Calculated properties

hexagonal TiAgZn in P-6m2 by hybrid DFT (HSE06) => elastic-constant Debye temperature T<sub>D</sub> 297.6 K
monoclinic CrAsS<sub>4</sub> in C2/m by r²SCAN+rVV10 => mean distance between the chromium site and the 6 closest atoms 2.373 Å
Ba2AgCuAs2 in P-6m2, #187 by hybrid DFT (HSE06) (remark: without LO-TO splitting) => ω<sub>max</sub>(Γ) 182 cm⁻¹
rhombohedral ordered Ba<sub>0.8</sub>Sr<sub>0.2</sub>Te in R-3m by DFT (r2SCAN) => hole effective mass (harmonic mean over directions) 0.425 m0
stannite-type Cu<sub>2</sub>HgSnS<sub>4</sub> by PBEsol+D3(BJ) => formation energy -0.40 eV atom⁻¹
Pt2AgB in P-3m1 by DFT (LDA) => average DOS within approximately ±0.2 eV of the Fermi level 0.247 states/eV per atom, mean Fermi velocity ⟨v<sub>F</sub>⟩ 7.247 10⁵ m/s
rhombohedral ordered GaP<sub>0.25</sub>As<sub>0.5</sub>Sb<sub>0.25</sub> in R3m by DFT (r2SCAN) => lowest ω<sub>opt</sub>(Γ) (< 0 if imaginary) 44.72 cm⁻¹
rhombohedral Sb<sub>4</sub>GaPAs<sub>4</sub> in R3m by BEEF-vdW (remark: doubtful: it relaxed to a cell whose proportions differ from the given one's by over 8%) => average DOS within approximately ±0.2 eV of the Fermi level 0.142 states/eV per atom